Crystal	Symmetry	Case	Theory	Remark	Result
alpha-Al2O3	R-3c	Mn on Al's site, charge +1, spin 3/2, about C3 symmetry, nucleus: Al with 6 O at 1.85 to 1.97 Å, 3.49 Å from the atom with the most spin, mean of 3 alike	DFT-HSE06	the sign means little, as η is near 1	quadrupole coupling constant CQ(²⁷Al) 2.38 MHz; asymmetry of the EFG tensor 0.92
H-covered Ge(110) with one adatom bound to each topmost Ge	-	etch step (*Ge)(*GeH)2Ge• + CHF3(g) → (*Ge)(*GeH)2GeF + CHF2(g) (the dangling bond taking F from CHF3), A_cell = 1.36 nm²	HSE06-D3(BJ)//r2SCAN+rVV10	this method missed its lab check on barriers; semilocal DFT tends to lower or remove radicals' barriers	reaction barrier measured from the adsorbed initial state 1.66 eV; transition-state energy relative to the separated reactants 1.49 eV; backward activation energy Ea,b (adsorbed products as reference) 0.95 eV; overall Ea (max. rise from any state to a later one, incl. desorption) 1.66 eV